r²SCAN gives the TiMoN2(10-10) surface (P-3m1) (4.9 Å thick layer) an electron work function of 4.3 eV.

HSE gives Lu3NiPd2Pb3 (P-6) a computed E_gap of 0.0 eV.

GGA-PBEsol predicts that a neutral vacant sulfur site (Va_S) (next to 2 In, 1 Mg and 1 V) in Mg2VIn3S8 (R-3m) (28-atom simulation cell) has an average DOS within approximately ±0.4 eV of the Fermi level of 0.240 states/eV per atom, a spin polarization ratio near the Fermi energy of 74.99 %, a total magnetic moment per cell of 5.644 μB and a largest on-site spin moment of 2.169 μB.

r²SCAN gives barium replacing strontium (BaSr) in SrPdZnGa (R3m) (substitution level 1/8) a substitution energy of 0.1 eV.

HSE predicts that the HfZr3CN3(110) surface (P4mm) (6.9 Å thick layer) has an average DOS within approximately ±0.2 eV of the Fermi level of 0.182 states/eV per atom.

r2SCAN-L predicts that Pt5PdZn2 (Pbam) has an average DOS within approximately ±0.4 eV of the Fermi level of 0.805 states/eV per atom.

r²SCAN predicts that lead replacing bismuth (PbBi) in FeBi2HfO6 (P21/c) (substitution level 1/8) has a total magnetic moment per cell of 17 μB and a largest on-site spin moment of 3.752 μB.

SevenNet-0 (machine-learned potential) gives the Ni2SeTe2(001) surface (P-1) (5.0 Å thick layer) a surface energy γ of 0.1 J/m2.

LDA gives the Ir2CuZn(110) surface (P4mm) (5.7 Å thick layer) an average DOS within approximately ±0.2 eV of the Fermi level of 0.930 states/eV per atom.

HSE predicts that C substituting for N (site 2 of 6) in Zr4TiNbN6 (P3m1) (1 in 24) (remark: doubtful: it includes the strain energy of another functional's geometry) has a substitution energy of 1.3 eV.

GGA-PBEsol predicts that the (110) surface of SrY3In2 (Pmc21) (4.7 Å film) has a surface energy γ of 1.1 J/m2.

MEAM (force field) predicts that the V5Ni(010) surface (Cmmm) (6.0 Å thick layer) has a surface energy γ of 2.2 J/m2.